Simulation summary

## clean Ag(111) surface after uptake of 1.2 F atoms/nm², reaction 1/2 F2(g) → F(surface), lateral cell area of 0.86 nm²
rev-vdW-DF2//r²SCAN+rVV10 results
remark: r2SCAN+rVV10 missed its lab check
mean reaction energy (from zero up to this coverage): -2.55 eV

## monoclinic ZrO2, C–Ge complex (C_O–Ge_Zr), charge -1, spin 1/2, on the O site with 4 Zr at a mean 2.21 Å, about C1 symmetry, nucleus: Zr with 6 O at 2.05 to 2.30 Å and 1 C at 2.37 Å, 2.37 Å from the atom with the most spin
r²SCAN on HSE06 geometries results
remark: this charge is never the stable one; the isotropic part is numerically unsure by about 3 MHz; the isotropic part lacks core polarization; in a test radical the isotropic part was over 25% off the all-electron value
isotropic ⁹¹Zr hyperfine coupling a: -59.9 MHz

## a-InGaZnO (In:Ga:Zn = 2:1:2), Zn atom (neighbours O at 1.98, 2.00 and 2.02 Å; H at 1.65 Å; nearest metal Ga at 2.94 Å; 1.65 Å from the defect) at an O vacancy holding one H (charge +1; as H on metal; the missing O was bonded to 1 Ga and 3 Zn; nearest metals Zn at 2.0 Å, Zn at 2.2 Å, Ga at 2.3 Å, Zn at 2.7 Å and Zn at 3.3 Å)
LAK on r²SCAN geometries results
remark: such values missed their lab check; a learned potential made the glass
quadrupole coupling C_Q of ⁶⁷Zn: -18.6 MHz
field-gradient asymmetry η: 0.17

## adsorbate-free rutile-type TiO2(110), ordered monolayer of the amine C10H6F17N (R-NH2 → RNH2*, R = 1H,1H,2H,2H-perfluorodecyl), molecules packed at 2.09 per nm², 2 to a cell
rev-vdW-DF2 results
remark: this kind of calculation missed its lab check; sensitive to the slab's thickness; such changes were mostly too negative
change in work function on coating (the step in the vacuum level, with no band bending): -0.75 eV

## gallium zinc oxide (amorphous, 1 Ga per 5 Zn), O atom (neighbours Zn at 1.97 Å (which has 3 O), Zn at 1.98 Å (4 O), Zn at 1.98 Å (3 O), Zn at 1.98 Å (4 O); 2.65 Å from the defect) at an O vacancy (charge 0; the missing O was bonded to 4 Zn; nearest metals Zn at 1.5 Å, Zn at 1.8 Å, Zn at 1.9 Å, Zn at 2.5 Å and Zn at 3.3 Å), convolved with a 1 eV broadening function, energies calibrated on the observed peak of ZnO
r²SCAN with half a core hole results
remark: not checked against measurements; a learned potential made the glass
peak cross-section of the O K-edge absorption (1st of 4 peaks): 0.83 Mb
peak cross-section of the O K-edge absorption (2nd of 4 peaks): 1.13 Mb
peak cross-section of the O K-edge absorption (3rd of 4 peaks): 0.63 Mb
peak cross-section of the O K-edge absorption (4th of 4 peaks): 0.51 Mb

## gaseous Hf(OEt)4, name: tetraethoxohafnium
binary-encounter-Bethe (BEB) theory on G0W0 levels//ωB97X-D3(BJ) results
remark: not checked against measurements
electron-impact ionization rate coefficient (Maxwellian electrons, kT = 2 eV): 7.2e-16 m³/s
electron-impact ionization rate coefficient (Maxwellian electrons, kT = 3 eV): 6.3e-15 m³/s
electron-impact ionization rate coefficient (Maxwellian electrons, kT = 5 eV): 4.3e-14 m³/s
electron-impact ionization rate coefficient (Maxwellian electrons, kT = 10 eV): 2.3e-13 m³/s

## CoSi2 (space group Fm-3m, no. 225), vacancy-mediated Pd diffusion, begun from Pd on an Si site and an Si vacancy, lowest pair configuration with Pd relocated to an Co site
PBEsol on r²SCAN geometries results
remark: not checked against measurements; a structure wasn't relaxed in its final electronic state; an upper bound; activation energies built on it missed their lab check
migration barrier (within the (010) plane): 1.81 eV
upper bound on the migration barrier (in all three dimensions): 1.82 eV
top of the highest hop in which the guest moves (above the lowest guest-vacancy pair): 1.81 eV

## glassy phosphosilicate network of composition Si32P4O74 with 0.125 P atoms per Si, reaction Si-O + H2S → Si-SH + H-O of one molecule with one Si-O bond, scission of a representative 1.62 Å bond, with 4 O around the attacked silicon and 2 Si subtending 148° at the leaving oxygen
PBE0-D3(BJ) on r²SCAN+rVV10 geometries results
remark: the glass is a bond-switching model
calculated gap of the cell at Γ (before the molecule comes): 7.79 eV
calculated gap of the cell at Γ (with the molecule beside it, before it reacts): 6.62 eV
calculated gap of the cell at Γ (at the transition state): 6.78 eV
calculated gap of the cell at Γ (in the product): 6.64 eV

## Mn-doped SnO2 (P42/mnm, 4.17% of Sn sites substituted, 1.1×10²¹ cm⁻³), periodic charge-neutral doping, pristine r2SCAN lattice constants, SOC not included
LAK on r²SCAN geometries results
remark: not checked against measurements
mean energy of the majority-spin Mn d level in the conduction band (above the valence band edge): 2.25 eV
bottom of the majority-spin Mn d level in the conduction band (above the valence band edge): 2.19 eV
top of the majority-spin Mn d level in the conduction band (above the valence band edge): 2.30 eV
filling of the majority-spin Mn d level in the conduction band: 0.0 %
share on Mn of the majority-spin Mn d level in the conduction band: 59 %

## α-cristobalite SiO2(101) surface with 4.9 single silanol groups/nm², reaction O-AlMeCl* + H2O2 → O-AlCl(OOH)* + CH4 (co-reactant's ligand exchange; following O-H* + AlMe2Cl → O-AlMeCl* + CH4; the grafted Al is bonded to one O and one OH of the surface), periodic cell with a 1.63 nm² cross section
r²SCAN+rVV10 results
remark: not checked against measurements
adsorption energy before reaction (negative if bound): -0.94 eV
reaction energy (from the separated reactants to the separated products): -1.54 eV
reaction energy (from the separated reactants to the separated products, at the best site found): -1.62 eV
reaction energy (from the separated reactants to the adsorbed products, before desorption): -1.75 eV
desorption energy of the gaseous product: 0.21 eV

## SiH2Cl/Si-terminated TaSi2(10-12) with an F precoverage of 15.7 nm⁻², simulation cell of 1.53 nm² in the surface plane
rev-vdW-DF2 results
remark: the surface itself rearranges; the layer rearranges into a lower form than its reference; the layer has a lower arrangement that the search missed; the search may have missed a lower arrangement of the layer; may include a further rebuilding of the surface
shortest bond from adsorbate Si to surface Si: 2.40 Å
Si-H bond length within the adsorbate: 1.49 Å
Si-Cl bond length within the adsorbate: 2.07 Å

## Al2O3 on the In-terminated InP(001) surface, P on In's site (charge 0; 0.4 Å into the InP from the interface; nearest its centre are P at 0.0 Å, O at 1.5 Å and O at 1.7 Å) in a stack
PBEsol on HSE06 geometries results
remark: atoms' shifts narrowly missed their lab check; one small model of the interface; this charge may be bound only by the small cell
initial-state Al 2p binding-energy shift caused by the defect (one atom 3.8 Å from the defect's centre): -0.32 eV
initial-state In 3d binding-energy shift caused by the defect (one atom 3.9 Å from the defect's centre): -0.02 eV
initial-state O 1s binding-energy shift caused by the defect (one atom 3.9 Å from the defect's centre): -0.06 eV
initial-state In 3d binding-energy shift caused by the defect (one atom 4.1 Å from the defect's centre): -0.04 eV

## GaMe3 adsorbed on fluorinated MgO(111), with 13.1 bridging F per nm², non-dissociative adsorption, θ = 1.09 nm⁻²
r²SCAN+rVV10 results
shortest nonbonded distance from adsorbate Ga to surface F: 2.72 Å

## AlCl2F on the Al-terminated (100) surface of NiAl
optB88-vdW//rev-vdW-DF2 results
remark: the same calculation in rev-vdW-DF2 missed its lab check on binding energies
harmonic free energy of adsorption at 10 Pa (200 °C): -1.52 eV
harmonic free energy of adsorption at 10 Pa (300 °C): -1.26 eV
harmonic free energy of adsorption at 10 Pa (400 °C): -1.01 eV

## GeSe (amorphous), reaction Ge-Ge + H2S → Ge-SH + H-Ge of one molecule with one Ge-Ge bond, at one 2.6 Å bond picked for a low transition state, with the attacked Ge bonded to 2 Se and 1 Ge, and the leaving Ge to 2 Se and 2 Ge at angles of 103°, 110° and 127° to the bond, with the molecule beside it, before it reacts
r²SCAN+rVV10 results
remark: a learned potential made the glass
distance from the attacked Ge to the leaving Ge: 2.62 Å
distance from the attacked Ge to the molecule's S: 2.89 Å
distance from the molecule's S to the transferred H: 1.35 Å
distance from the leaving Ge to the transferred H: 2.81 Å

## RuAl (space group Pm-3m, no. 221), vacancy-mediated In diffusion, on the Al sublattice, in a pair with one Al vacancy
r²SCAN results
remark: not checked against measurements; a structure wasn't relaxed in its final electronic state; an upper bound; activation energies built on it missed their lab check
migration barrier (in all three dimensions): 3.63 eV
top of the highest hop in which the guest moves (above the lowest guest-vacancy pair): 3.55 eV

## gas-phase dissociative ionization e⁻ + Ti(NHtBu)(OMe)3 → Ti(OMe)3 + NHtBu⁺ (rearranged) + 2 e⁻
r²SCAN-D4//ωB97X-D3(BJ) results
remark: not checked against measurements
thermochemical threshold energy at 0 K: 8.36 eV

## monoclinic HfO2, S–Cu complex (S_O–Cu_i), charge +2, spin 1/2, on the O site with 3 Hf at a mean 2.08 Å, about C1 symmetry, nucleus: O with 3 Hf at 2.08 to 2.10 Å, 4.67 Å from the atom with the most spin
HSE06 results
isotropic ¹⁷O hyperfine coupling a: -5.28 MHz
axial ¹⁷O hyperfine coupling b (A∥ = a + 2b): -2.17 MHz
quadrupole coupling eQVzz/h of ¹⁷O: -1.25 MHz
field-gradient asymmetry η: 0.66
net spin on the atom (in its Voronoi cell): 0.013 electrons
net s spin on the atom (in its PAW sphere): 0.001 electrons

## corundum (Al2O3), Ge–Mg complex (Ge_Al–Mg_Al), charge -1, spin 1/2, about C3 symmetry, nucleus: Al with 6 O at 1.85 to 2.00 Å, 3.53 Å from the atom with the most spin, mean of 3 alike
HSE06 results
remark: this charge is never the stable one; the isotropic part lacks core polarization
principal ²⁷Al hyperfine value (smallest in size): 2.25 MHz
principal ²⁷Al hyperfine value (middle in size): 2.70 MHz
principal ²⁷Al hyperfine value (largest in size): 4.57 MHz

## O vacancy with added S near the interface of amorphous Al2O3 on β-Ga2O3(-201), in the amorphous Al2O3, 1.1 Å away from interface 1
HSE06 results
remark: one site in one model
net spin moment (charge state +1): 1 μB
length of the S atom's shortest bond, to Al (charge state +1): 2.221 Å
intrinsic atomic orbital (IAO) charge of the S atom (charge state +1): 0.02 e
largest Hirshfeld spin of one atom, on S (charge state +1): 0.62 μB

## the second transition state in the aqueous cleavage of the Ge-Si bond of GeH2(SiH3)-SiH3 (a cluster model of SiGe) by OH⁻, 2 further explicit waters, etchant at 1 mol/L, direct path with no adduct; at this point: H transfer
ωB97M-V/SMD//B3LYP-D4 results
intrinsic atomic orbital charge on the central Ge: 0.63 e
intrinsic atomic orbital charge on the leaving Si: 0.03 e

## gallium zinc oxide (amorphous, 1 Ga per 1 Zn), O atom (bonded to 1 Ga and 3 Zn at 1.82 to 2.06 Å), melt-quench model no. 8, without defects
r²SCAN results
remark: such values missed their lab check; a learned potential made the glass
quadrupole coupling C_Q of ¹⁷O: -3.24 MHz
field-gradient asymmetry η: 0.26

## rearranged form of amorphous Si3N4 with F and NH, one impact of a neutral 50 eV Ar atom, incident along the normal, on a line that passes 0.33 Å from H 1.0 Å below the top and 0.78 Å from N 1.8 Å below the top, slab at 0 K
r²SCAN molecular dynamics results
remark: the slab is thin for this impact; one trajectory, not a mean; a learned potential made the glass
kinetic energy of the atoms that stay (at the run's end, after 319 fs): 10.29 eV
gain in potential energy (at the run's end, after 319 fs): 17.13 eV
energy carried off by the damping that stands for the surrounding solid (at the run's end, after 319 fs): 23.36 eV

## gallium zinc oxide (amorphous, 5 Ga per 1 Zn), O atom (bonded to 3 Ga at 1.87 to 1.91 Å), melt-quench model no. 7, without defects
HSE06 on r²SCAN geometries results
remark: such values missed their lab check; a learned potential made the glass
quadrupole coupling C_Q of ¹⁷O: 6.10 MHz

## Mg substituting for Al at the Σ3 (111)[1-10] symmetric tilt grain boundary in CsCl-type RhAl, substituting on the most compressed Al site, one solute atom per 0.61 nm²
r²SCAN results
remark: not checked against measurements
segregation energy from a substitutional site in bulk RhAl (negative if bound): 0.10 eV

## non-polar orthorhombic (Pbcn) HfO2 with La on 6.25% of the cation sites and compensating vacancies on 1.56% of the O sites, clamped to the polar phase's (111) plane at +3% biaxial strain, in its own lowest orientation, one quasi-random Hf30La2O63 cell
r²SCAN+rVV10 results
effective coordination number of La: 6.2
mean bond length of La: 2.403 Å
effective coordination number of Hf: 5.8
mean bond length of Hf: 2.096 Å
effective coordination number of O: 2.9
mean bond length of O: 2.103 Å

## GaN, Be–vacancy complex (Be_Ga–V_Ga), charge -1, spin 3/2, about C1 symmetry, nucleus: N with 1 Be at 1.76 Å and 2 Ga at 1.93 Å, with the most spin
PBEsol on HSE06 geometries results
isotropic ¹⁴N hyperfine coupling a: 7.44 MHz
axial ¹⁴N hyperfine coupling b (A∥ = a + 2b): 11.2 MHz
quadrupole coupling eQVzz/h of ¹⁴N: 3.50 MHz
net spin on the atom (in its Voronoi cell): 0.756 electrons

## SiH2(NHtBu)2 adsorbed on bare β-Ga2O3(010), non-dissociative adsorption, θ = 0.49 nm⁻²
r²SCAN+rVV10 results
remark: the surface is metastable, as it has a lower form; at best metastable, as a reacted form is lower in r2SCAN+rVV10; a bond of the surface opens
shortest bond from adsorbate N to surface Ga: 1.94 Å
shortest bond from adsorbate Si to surface O: 1.67 Å
largest change in Si-N bond length on adsorption: 0.307 Å
largest change in C-N bond length on adsorption: 0.056 Å
largest change in N-H bond length on adsorption: 0.017 Å

## nitrogen vacancy near the Al2O3/Al0.25Ga0.75N(0001) interface, 0.9 Å inside Al0.25Ga0.75N from its N-polar (000-1) interface with Al2O3 (interface 2), bonded to 1 Al and 3 Ga
TASK results
remark: one site in one model; the defect moves or rebonds away from this site; includes a wider rearrangement of the stack; not converged with the cell's size; the same calculation in HSE06 missed its lab check
effective correlation energy U (charge +2): -0.08 eV

## 4H-SiC, C–Si complex (C_Si–Si_C), 4H polytype, charge +1, spin 1/2, on the hexagonal site of C and the quasi-cubic site of Si, about Cs symmetry, nucleus: C with 4 Si at 1.87 to 1.91 Å, 3.11 Å from the atom with the most spin, mean of 2 alike
r²SCAN on HSE06 geometries results
net spin on the atom (in its Voronoi cell): 0.111 electrons

## an O vacancy near the interface of SiO2 on 4H-SiC(1-100), 0.4 Å into the amorphous SiO2 from interface 1, at a site bonded to 2 Si
HSE06 results
remark: one site in one model
net spin moment (charge state +2): 0.00 μB
shortest distance across the vacancy, Si-Si (charge state +2): 4.15 Å

## Ni3Si (space group Pm-3m), Li on Ni's site
r²SCAN results
remark: not checked against measurements
solution energy (against bulk Li and bulk Ni): 0.35 eV